DFT results

## Ca3Ag (#221)
DFT (PBE) results
remark: doubtful: the cell and its end members may not have kept one structure
alloy formation energy referenced to the Fm-3m phases of calcium and silver: -48.66 meV/atom